Computed values

With r²SCAN, we obtain for Hf4C3N (space group R-3m) a shear modulus of 201 GPa and a Young's modulus of 476 GPa. With r2SCAN+rVV10 with HSE06 band edges, we obtain for Pnma Ca2GeO4(100) on P21/c La2SiO5(100) a valence offset (film less substrate) of -0.385 eV and a conduction offset (film less substrate) of -1.17 eV. With r2SCAN+rVV10, we obtain for Ba₂ZnN₂ (001) covered by MnBi (101̄0), fit 2 a shortest distance across of 3.59 Å and an interface dipole of 2.50 eV. Calculations on Y2CuAl3 (space group Cm) with r²SCAN (remark: the crystal is unstable) yield an energy given off on taking up solid Al of 0.79 eV per Al atom. With r2SCAN+rVV10 with HSE06 band edges, we obtain for an Al (110)/Pr₂O₂Te (103) Schottky contact (remark: this method failed a lab check: a barrier's change between two metals on one substrate; 4f levels left out) an electron barrier of 0.612 eV and a hole barrier of 1.64 eV. Calculations on BiOCl/PbFI bilayer with r2SCAN+rVV10 yield a binding energy of 10.1 meV/Å², a spacing of 3.55 Å and an interface dipole of 0.0178 eV. Calculations on Ge (111) covered by Ba₂HfS₄ (001) with r2SCAN+rVV10 yield a work of separation of 0.744 J/m², a shortest distance across of 2.34 Å and an interface dipole of -2.13 eV. Calculations on La₈Ir₅Ag (space group I4̄, #82) with r²SCAN yield a magnetic moment of 0.00 μB/atom. Calculations on a monoclinic Al₂O₃ (100)/RuAs₂ (010) stack with r2SCAN+rVV10 with HSE06 band edges yield a valence offset (film less substrate) of -1.10 eV and a conduction offset (film less substrate) of 4.54 eV. With r2SCAN+rVV10 with HSE06 band edges, we obtain for I-42d ZnGeP2(100) on I4/mmm Sr2TiO4(001) a valence offset (film less substrate) of 2.51 eV and a conduction offset (film less substrate) of 0.842 eV. With r2SCAN+rVV10, we obtain for Mg₂PN₃ (100) covered by Bi (011̄2) a shortest distance across of 2.98 Å and an interface dipole of 0.725 eV. Calculations on CuCdGaS₃ (space group Cm, #8) with r²SCAN yield a density of 4.58 g/cm³, an energy above competing phases of 28 meV/atom and a cohesive energy of 3.49 eV/atom. Calculations on R-3m YOF(0001) on Fm-3m CaTe(100) with r2SCAN+rVV10 yield a work of separation of 0.424 J/m², a shortest distance across of 2.38 Å and an interface dipole of -0.679 eV. With r2SCAN+rVV10, we obtain for MgO₂H₂ (0001) covered by Ag (111) (remark: this method failed a lab check: work of separation) a work of separation of 0.408 J/m². With r2SCAN+rVV10, we obtain for ZnPdF₆ (0001) covered by GaPO₄ (0001) a work of separation of 1.92 J/m², a shortest distance across of 1.88 Å and an interface dipole of 1.15 eV. With r2SCAN+rVV10, we obtain for P21/m NbSe3(001) on P-6m2 WN(10-10) a shortest distance across of 2.96 Å. With r2SCAN+rVV10 with HSE06 band edges, we obtain for a Zr (0001)/Al₅C₃N (0001) Schottky contact (remark: this method failed a lab check: a barrier's change between two metals on one substrate) an electron barrier of 0.953 eV and a hole barrier of 1.35 eV. With r²SCAN, we obtain for a Pt2Mo-type VNi₂(001) slab (ISPIN = 1) a work function of 4.92 eV. Calculations on a CoPt (001)/HfS₂ (0001) Schottky contact with r2SCAN+rVV10 with HSE06 band edges (remark: this method failed a lab check: a barrier's change between two metals on one substrate) yield an electron barrier of 0.228 eV and a hole barrier of 1.62 eV. With r2SCAN+rVV10 with HSE06 band edges, we obtain for a Ca₂ZnN₂ (001)/c-BN (110) stack, fit 2 a valence offset (film less substrate) of 3.87 eV and a conduction offset (film less substrate) of -0.326 eV. Calculations on a NbAs₂ (101̄)/Ba₃As₁₄ (011) Schottky contact, fit 2 with r2SCAN+rVV10 with HSE06 band edges (remark: this method failed a lab check: a barrier's change between two metals on one substrate) yield an electron barrier of 0.854 eV and a hole barrier of 0.905 eV. Calculations on P-62m TaN(10-11) on P6/mmm ScB2(10-11) with r2SCAN+rVV10 yield a work of separation of 3.24 J/m², a shortest distance across of 1.51 Å and a contact potential of 0.267 eV. Calculations on TiGe₂ (010) covered by CrO₂ (101) with r2SCAN+rVV10 yield a work of separation of 2.38 J/m², a shortest distance across of 1.83 Å and a contact potential of 1.27 eV. Calculations on an AgYTe₂ (101)/Ag₂O₃ (110) stack with r2SCAN+rVV10 with HSE06 band edges yield a valence offset (film less substrate) of 1.54 eV and a conduction offset (film less substrate) of 1.27 eV.